Calculated properties

Q: What does r²SCAN give for FeRuGe (Pnma)?
A: The bulk modulus is 197 GPa.